DFT results

Pca2_1 ZrO2 (001) slab in vacuum (6 cation layers), polar axis c, in-plane lattice relaxed, with areas as cut, with 1 × (OH⁻ added on the positive face and H⁺ added on the negative face) per 27 Å² cell; r2SCAN+rVV10 (remark: not checked against measurements); average nearest-neighbour bond length in cation plane 1 starting from the polarisation's positive face 2.094 Å; average nearest-neighbour bond length in cation plane 2 starting from the polarisation's positive face 2.150 Å; average nearest-neighbour bond length in cation plane 3 starting from the polarisation's positive face 2.145 Å; average nearest-neighbour bond length in cation plane 4 starting from the polarisation's positive face 2.146 Å; average nearest-neighbour bond length in cation plane 5 starting from the polarisation's positive face 2.146 Å; average nearest-neighbour bond length in cation plane 6 starting from the polarisation's positive face 2.108 Å
Pca2_1 HfO2 (110) slab in vacuum (8 cation layers), top and bottom surfaces each with 2 adsorbed H2O per 36 Å² cell, polar direction c; r2SCAN+rVV10 (remark: not checked against measurements); bond length averaged over cation layer 1 as counted from each of the two surfaces 2.091 Å; bond length averaged over cation layer 2 as counted from each of the two surfaces 2.119 Å; bond length averaged over cation layer 3 as counted from each of the two surfaces 2.129 Å; bond length averaged over cation layer 4 as counted from each of the two surfaces 2.129 Å